r2SCAN+rVV10 gives the band of the antisymmetric Si-C stretch of CH3 bonded to Si (mixed with the rock of CH3 bonded to Si; motion of the slab's own bonds; one mode per cell) on amorphous SiO2 with 4.1 Si-CH3 per nm² (cell area 1.5 nm²) (remark: one small patch, and a learned potential made the glass) an average length of the stretching bonds of 1.845 Å, a k∥ (Cartesian, interatomic, along the bond) of 16.2 eV/Å² and a proportion of the band due to the named motion of 43 %.
rev-vdW-DF2 predicts that the band of the N-H stretch of NH bonded to two Si (2 modes per cell) at the reacting site before the step N-H* + Hf(NMe2)4 → N-Hf(NMe2)3* + HNMe2 on β-Si3N4(10-10) with 4.5 NH2/nm² and 4.5 NH/nm² (cell area 1.3 nm²) has an average length of the stretching bonds of 1.023 Å.
DFT-PBEsol gives the band of the antisymmetric C-H stretch of CH3 bonded to Al (4 modes per cell) at the reacting site after the step O-H* + AlMe3 → O-AlMe2* + CH4 on OH-terminated amorphous InGaZnO4 (6.9 OH nm⁻²) (cell area 1.2 nm²) (remark: one small patch, and a learned potential made the glass; the product may have lower forms) an average length of the stretching bonds of 1.107 Å.